Task: estimate the r2SCAN meta-GGA result for a H–Sn defect pair (H$_{\mathrm{i}}$–Sn$_{\mathrm{Si}}$) in alpha-quartz silica (P3$_{2}$21) (charge -1, C1 symmetry, atom: the defect's H, with 1 O as neighbours).
Answer: on-site force constant (stiffest axis, with all other atoms held) 35.0 eV/Å², on-site force constant (middle axis, with all other atoms held) 3.72 eV/Å², on-site force constant (softest axis, with all other atoms held) 2.61 eV/Å² and harmonic zero-point energy with H less that with D 87 meV

Q: What does optB88-vdW//r2SCAN+rVV10 give for tetrakis(dimethylamido)hafnium adsorbed on a full inhibitor layer of butylamine (bound by BuNH2 → C4H11N*; 1.7 per nm²) on a-Si$_{3}$N$_{4}$ slab terminated by NH$_{2}$ (4.3 nm⁻²) and NH (4.3 nm⁻²) (1.16 nm² supercell) (remark: not checked against measurements; one patch of a glass that a learned potential made; the reference layer relaxed to a lower form; the slab has a lower form)?
A: The molecular adsorption energy (negative if bound) is -1.40 eV.

Task: estimate the r2SCAN+rVV10 result for the etch step (*Ge)GeCl3 + Cl(g) → *Ge• + GeCl4(g) (Cl• breaking the last Ge-Ge back bond; once the site has reacted with 2 Cl2) on Si$_{0.5}$Ge$_{0.5}$(100)-(2×1) surface, each dimer atom capped by one Cl (one Ge at the site starts with bonds of 2.17, 2.17 and 2.18 Å to Cl and 2.57 Å to another Ge, simulation cell of 1.22 nm²) (remark: not checked against measurements; includes the strain of a crowded layer; one random arrangement of the alloy; without the halogen atom's spin-orbit coupling).
Answer: adsorption energy before reaction (negative if bound) -0.37 eV, reaction energy (from the separated reactants to the separated products) -3.31 eV and reaction energy (from the separated reactants to the adsorbed products, before desorption) -3.66 eV

Q: What does LAK + Landauer transport give for Ti at the (11-21)[1-100] symmetric tilt grain boundary in hcp Ru (on Ru sites, solute coverage 1.19 atoms/nm²) (remark: the same calculation in r2SCAN missed its lab check on pure metals' clean boundaries; may not be converged)?
A: The specific resistance added to the clean boundary's is 0.064 fΩ m², the specific resistance is 0.461 fΩ m², the mean electron reflection probability is 42.0 % and the Landauer conductance per area is 0.9103 ×10¹⁵ S/m².

Task: estimate the RPBE result for CN adsorbate on the clean (111) surface of copper (coverage 1.14 × 10¹⁴ cm⁻², molecular state).
Answer: shortest bond from adsorbate C to surface Cu 2.08 Å

Task: estimate the transition-state theory on rev-vdW-DF2//r2SCAN+rVV10 result for the reaction Mo(CO)6 → Mo(CO)5* + CO* at a full inhibitor layer of bis(dimethylamino)dimethylsilane (bound by SiMe2(NMe2)2 → SiC4H12N* + C2H6N*; 1.3 per nm²) on pristine W(110) (1.48 nm² surface unit cell, gas-phase pressure of 10 Pa) (remark: not checked against measurements; from a constrained structure, not a true saddle; other bonds change too; the inhibitors move aside, over an unknown barrier; the rate leaves out the wait in a deeper state, so may be far too fast; the top may be a constrained point on the way into the layer; with estimated vibrations).
Answer: Arrhenius activation energy of the reaction from the adsorbed state (250 °C) 0.38 eV, log10 of the rate constant of the reaction from the adsorbed state in s⁻¹ (250 °C) 6.7, log10 of the reverse rate constant in s⁻¹ (250 °C) -6.6 and log10 of the reaction probability per collision (250 °C) -7.4

Task: estimate the ωB97M-V/C-PCM//B3LYP-D4 result for Si–Si bond breaking by HF attack on Si(OH)$_{3}$-SiH$_{3}$ in water (cluster model for Si) (6 extra explicit H2O, [etchant] = 1 M, associative pathway) (remark: this method missed its lab check).
Answer: Gibbs energy of the reactant complex relative to the separated reactants (25 °C) 18.7 kJ/mol, Gibbs energy of the first transition state relative to the separated reactants (Si-F forms, 25 °C) 67.1 kJ/mol, Gibbs energy of the intermediate relative to the separated reactants (adduct, 25 °C) 54.1 kJ/mol, Gibbs energy of the second transition state relative to the separated reactants (Si-Si breaks and H transfer, 25 °C) 78.1 kJ/mol and Gibbs energy of the product complex relative to the separated reactants (25 °C) -116.1 kJ/mol

Task: estimate the ωB97M-V//ωB97X-D3(BJ) result for dissociative electron capture by LaCl$_{2}$(SH) in the gas phase giving LaCl$_{2}$ + SH⁻ (remark: not checked against measurements).
Answer: thermochemical threshold energy at 0 K 1.79 eV

Task: estimate the ωB97M-V/SMD//B3LYP-D4 with no outer waters result for the aqueous conversion of [Ce(OH)3(H2O)3] (distorted octahedral, doublet) to [Ce(OH)3(H2O)] (tetrahedral, doublet) (liquid water as the balancing species) (remark: not checked against measurements).
Answer: standard Gibbs energy change at 25 °C 4.3 kJ/mol

Q: What does PBE0-D3(BJ)/SMD//B3LYP-D4 with 12 explicit outer waters give for the reaction of [MnF$_{2}$(H$_{2}$O)$_{4}$]⁺ with F⁻ in water to give dissolved [MnF$_{3}$(H$_{2}$O)$_{3}$] and H$_{2}$O (remark: the same calculation in ωB97M-V/SMD missed its lab check; the method's mean absolute error on like measurements is 2.2 log units)?
A: The log10 of the binding constant at 25 °C is 2.4.

Q: What does r2SCAN meta-GGA give for an O atom (bonded to 2 In and 2 Ga; 3.84 Å from the defect) at interstitial H (charge -1; as a hydroxyl; nearest metals Ga at 2.4 Å, Ga at 2.5 Å, Ga at 2.5 Å, Ga at 2.8 Å and In at 2.9 Å) in amorphous In-Ga-O with In:Ga = 1:1 (remark: such values missed their lab check; a learned potential made the glass; it may ionize in a larger cell; metals trap two of the electrons, and in HSE06 such forms are almost never as stable as charge +1; includes a lasting rearrangement of the glass; the sign means little, as η is near 1)?
A: The quadrupole coupling C_Q of ¹⁷O is 3.10 MHz and the field-gradient asymmetry η is 0.93.

Q: What does RPBE//rev-vdW-DF2 give for the reaction AlH(Cp)* → Al(Cp)* + H* on Al-terminated Al3Ta(110) (remark: this method puts whole depositions too far uphill)?
A: The reaction energy (each species adsorbed separately) is 0.60 eV.

Q: What does r2SCAN meta-GGA give for amorphous Ni$_{50}$Ta$_{50}$ with one nickel atom removed (average over sites) (remark: not checked against measurements; a learned potential made the glass; only 2 sites gave a value; sites were chosen for an easy hop of the host's atom)?
A: The formation energy (against bulk Ni) is 1.20 eV.

Task: estimate the r2SCAN meta-GGA result for an O atom (bonded to 3 In at 2.07 to 2.13 Å) in a-InGaZnO (In:Ga:Zn = 10:1:1) (defect-free quenched configuration #3) (remark: such values missed their lab check; a learned potential made the glass).
Answer: quadrupole coupling C_Q of ¹⁷O 3.73 MHz and field-gradient asymmetry η 0.83

Q: What does PW6B95-D3(BJ)//ωB97X-D3(BJ) give for the reactant complex of the gas-phase ligand exchange TaI5 + SiH3N(CH3)2 → Ta(N(CH3)2)I4 + SiH3I (singlet) (remark: not checked against measurements)?
A: The enthalpy at 298 K relative to the separated reactants is -59.6 kJ/mol.

Task: estimate the HSE06 on r2SCAN geometries result for a Zn atom (bonded to 3 O and 1 H; to 4 O without the defect; 1.89 Å from the defect) at an O vacancy holding two H (charge 0; as two H on metals; the missing O was bonded to 2 Ga and 2 Zn; nearest metals Ga at 1.8 Å, Zn at 2.1 Å, Ga at 2.7 Å, Zn at 2.7 Å and Zn at 3.6 Å) in amorphous InGaZnO4 of low density (5.24 g/cm³) (remark: such values missed their lab check; a learned potential made the glass; includes a lasting rearrangement of the glass; the sign means little, as η is near 1).
Answer: quadrupole coupling C_Q of ⁶⁷Zn -28.4 MHz

Q: What does BEEF-vdW on rev-vdW-DF2 geometries give for an ordered monolayer of the thiol C10H5F17S (R-SH → RS* + H*, R = 1H,1H,2H,2H-perfluorodecyl, H* on a surface anion) on ZrO$_{2}$(-111) (monoclinic, clean surface) (remark: not checked against measurements; a small difference, which magnifies errors; at one density or more, protons moved, so the layer isn't quite the equation's product)?
A: The reaction energy per added molecule (on going from 2.25 to 3.38 per nm², negative if favourable) is -1.6 eV.

Task: estimate the DFT (PBEsol) result for wurtzite AlN with Hf on 6.25% of the cation sites and compensating vacancies on 2.08% of the cation sites ((0001) film at 0% biaxial strain, one quasi-random Al44Hf3N48 cell) (remark: not checked against measurements).
Answer: lattice constant a 3.147 Å and lattice constant c 5.001 Å

Q: What does B2GP-PLYP-D3(BJ)//ωB97X-D3(BJ) give for the reaction Nb(O)H(g) + e⁻ → NbH⁺(g) + O(g) + 2e⁻ (remark: not checked against measurements)?
A: The thermochemical threshold energy at 0 K is 14.78 eV.

Task: estimate the LAK on r2SCAN geometries result for an In atom (bonded to 5 O at 2.03 to 2.40 Å) in a-InGaZnO (In:Ga:Zn = 1:3:2) (defect-free quenched configuration #1) (remark: such values missed their lab check, which had only other elements; a learned potential made the glass).
Answer: quadrupole coupling C_Q of ¹¹⁵In -266 MHz

Q: What does r2SCAN+rVV10//rev-vdW-DF2 give for BN* → B* + N* on Mo(110) (remark: the same calculation in rev-vdW-DF2 missed its lab check)?
A: The activation barrier from the adsorbed reactant is 1.39 eV.

Task: estimate the rev-vdW-DF2 result for Ni in place of one Si atom 0.3 Å below the Ni/Si-terminated NiSi(111) surface (cell edges b₀ < a₀ < c₀, Ni sits off the site in the optimized structure).
Answer: height of Ni above the clean surface's top atoms -0.78 Å, displacement of Ni from the lattice site 1.46 Å, distance from Ni to the nearest Si 2.14 Å, distance from Ni to the nearest Ni 2.34 Å, Bader charge of Ni -0.52 e and largest displacement of a host atom 0.31 Å

Task: estimate the r2SCAN meta-GGA result for an In atom (bonded to 5 O; 3.75 Å from the defect) at interstitial H (charge -1; as a hydroxyl; nearest metals Zn at 2.4 Å, Zn at 2.4 Å, Zn at 2.6 Å, In at 2.6 Å and In at 2.7 Å) in a-InGaZnO (In:Ga:Zn = 3:1:2) (remark: not checked against measurements; a learned potential made the glass; it may ionize in a larger cell; metals trap two of the electrons, and in HSE06 such forms are almost never as stable as charge +1; without the cell's charged background, about 0.2 eV higher per unit of positive charge; with the core hole its sign may differ).
Answer: initial-state In 1s binding-energy shift (relative to its element's mean in the defect-free film) 0.12 eV and initial-state In 1s binding-energy shift (relative to the same atom without the defect) -0.13 eV

Task: estimate the r2SCAN meta-GGA result for heavily doped Ge (Fd-3m) with N substituting for 0.463% of the host atoms (2.0×10²⁰ cm⁻³) (neutral dopants arranged periodically, fixed undoped r2SCAN cell, without spin-orbit interaction, E$_{c}$ evaluated at L) (remark: not checked against measurements; one dopant per cell can't show mixed charge states).
Answer: number of free carriers per dopant in the host's bands 0.00